{"formula": "orthorhombic Ta2Pd (117)", "sg": "Fmmm", "xc": "r2SCAN", "surface energy [J/m²]": 2.46}